DFT results

PET-OMAD-S (machine-learned potential) predicts that silicon replacing germanium (Si_Ge) (site 1 of 3) in La2Ni3PtGe4 [C222, orthorhombic] (1 in every 12 substituted) has a substitution energy of -0.2 eV.

HISS predicts that Ag2Au7Cu [Pm, monoclinic] has a calculated bandgap energy of 0.0 eV.

HSE gives ZnGaNO [Pmc21] a ΔE_f of -1.0 eV per atom.

GGA-PBEsol predicts that nitrogen replacing carbon (N_C) (next to 3 Ta and 3 Ti) in TaTi2C3 [P-3m1, trigonal] (1 in every 12 substituted) has a substitution energy of -1.6 eV.

r²SCAN gives Hf5ZrVN7 [R3m, rhombohedral] (remark: not the ground state; doubtful) an a-axis lattice constant of 3.183 Å and a unit-cell edge length c of 53.91 Å.

r²SCAN gives Rh2Pt7(10-10) surface [P-31m, trigonal] (12.4 Å slab) a surface energy σ of 2.2 J m⁻².

HSE gives ordered Sn0.25Ge0.5625Si0.1875 [P1, triclinic] a calculated largest eigenvalue gap in the neighborhood of the Fermi level of 0.429 eV and a calculated E_gap (HOMO-LUMO) of 0.429 eV.

GGA-PBEsol gives Zn4SeS2Te [I-4] a directionally averaged hole effective mass (harmonic mean) of 0.308 mₑ, an isotropic shear modulus μ (Hill approximation) of 30.11 GPa, a Hill-averaged Young's modulus of 78.63 GPa, a highest phonon frequency at q = 0 for the cell used in the calculation of 308.6 1/cm, a ΔE_mix vs. I-42m Zn4Se3Te and I-42m Zn4S3Te of -1.640 meV atom⁻¹ and a Poisson's ratio from the Hill-averaged bulk and shear moduli of 0.306.

HISS predicts that the (110) surface of Sn2OFBr [Cmme] (10.3 Å film) has an ionization potential of 6.1 eV.

HSE predicts that a neutral Pt vacancy (site 4 of 7) in Ru5Pt7 [Cm] (36-atom cell, Pt-rich) (remark: doubtful: it includes the strain energy of another functional's geometry) has a ΔE_f of 2.0 eV.

r²SCAN predicts that potassium replacing barium (K_Ba) in BaMn2Ge2 [I4/mmm, tetragonal] (1 in every 5 substituted) (remark: doubtful: it relaxed to a cell whose proportions differ from the given one's by over 8%) has a density of states within about 0.4 eV of the Fermi energy of 0.331 states/eV per atom, a spin polarization around the Fermi energy of 34.54 %, a M_tot per cell of 38.99 μ_B and a highest spin magnetic moment among all atomic sites of 4.042 μ_B.

AM05 gives V4MoSn [Amm2, orthorhombic] a density of states within about 0.4 eV of the Fermi energy of 0.945 states/eV per atom.

HSE12 predicts that a nanosheet of Sn2ZnO3 [Pmn2_1, orthorhombic] (1 layer thick) has an ionization potential of 5.9 eV.

HSE predicts that La3Zn8GaIn3 [P1, triclinic] (pair in the far arrangement) (remark: doubtful: it includes the strain energy of another functional's geometry) has an energy of the pair relative to the two isolated defects of -0.013 eV.

r²SCAN gives KRb2Sn2Cl8 [P-1] (remark: doubtful: the average over energy may be far from the value at the Fermi level itself, and can even change the other way) a density of states within about 0.4 eV of the Fermi energy of 0.214 states/eV per atom.

r²SCAN gives Mg2ScSn3(010) surface [Cmmm, orthorhombic] (7.1 Å slab) a surface energy σ of 0.4 J m⁻².